r2SCAN predicts that SrAlGeF [P4/nmm] has an E_f of -1.90 eV atom⁻¹.
r²SCAN+rVV10 predicts that CsKTl2Br4 [P2/m] has a hole effective mass at 15° from the normal to the bc plane of 1.5 m₀, a m_h* (∥ b) of 1.8 m₀ and a hole effective mass at 15° from the c axis of 1.9 m₀.
r2SCAN predicts that MgTiZn2 [P4/mmm] has a DOS at E_F of 0.34 per eV per atom.
r2SCAN predicts that HfNbMnCo [F-43m] has a bare Drude plasma energy of 3.76 eV, a position of the lowest plasmon resonance of 19.73 eV, an opaque-surface solar absorptance α_sol of 43 %, a visible light transmittance of a 10 nm film of 17 % and a mean imaginary part of the interband dielectric function from 800 to 2500 nm of 28.
r2SCAN predicts that Rb3LaV2O8 [P2_1/m] has an average partial charge on rubidium by Bader partitioning of 0.86 e, an average partial charge on lanthanum by Bader partitioning of 2.24 e, an average partial charge on vanadium by Bader partitioning of 2.21 e and an average partial charge on oxygen by Bader partitioning of -1.16 e.
r²SCAN+U predicts that CsK2Mn(PO4)2 [C2/m] has a volume of 14.3 Å^3/atom.
r²SCAN+rVV10 predicts that Ra2NCl [R-3m] has an average atomic basin volume of radium from Bader analysis of 31.8 Å3, an average atomic basin volume of nitrogen from Bader analysis of 21.9 Å3 and an average atomic basin volume of chlorine from Bader analysis of 34.4 Å3.
r2SCAN predicts that TmTi2Ga4 [I4/mmm] has a 4p orbital population per Ga atom (occupied states) of 2.3 and a gallium 4p band centre (filled states only, Fermi level at zero) of -3.11 eV.
r2SCAN predicts that Ni12AlAs3 [P4/mmm] has a R at λ = 450 nm of 55 %, a R at λ = 550 nm of 66 %, a R at λ = 633 nm of 70 % and a R at λ = 650 nm of 71 %.
r²SCAN+U gives YBiNi2O6 [R3] an elastic stiffness constant C11 of 259 GPa, an elastic stiffness constant C12 of 133 GPa, an elastic stiffness constant C13 of 101 GPa, an elastic stiffness constant C33 of 186 GPa, an elastic stiffness constant C44 of 76.6 GPa and an elastic stiffness constant C14 of -5.2 GPa.
r2SCAN gives Sc2Mg2Pd3 [R-3m] a worst-axis ρ_0λ of 17.1 ×10⁻¹⁶ Ω m².
r²SCAN+rVV10 gives C4H17N8O4PS2 [P-1] an energy separation between the two highest valence bands of 0.11 eV.
r2SCAN gives CoNiP6 [C2/m] a volume of 14.5 Å^3/atom.
GW (G₀W₀@r²SCAN) predicts that AgMg2GaS4 [I-42m] has a calculated band-gap energy of 3.72 eV.
r2SCAN predicts that SrIr2GaSn [P4/nmm] has an unsigned quadrupole coupling constant (QCC) of Ga of 8.53 MHz, a max. NQR freq. (Ga) of 4.26 MHz, a V_zz at the Sn nucleus of -5.49 ×10²¹ V/m² and an asymmetry parameter of the electric field gradient at Sn of 0.00.
r2SCAN gives YIrGa6 [P4/mmm] (remark: metallic, and in good metals electrons carry most of the heat) a Pugh's ratio B/G of 2.96, a P-wave velocity V_P of 4.22 km s⁻¹, a transverse acoustic velocity of 2.04 km s⁻¹, a mean sound speed of 2.29 km s⁻¹, a Debye temperature of 259 K and a minimum lattice thermal conductivity κ_min of 0.67 W m⁻¹ K⁻¹.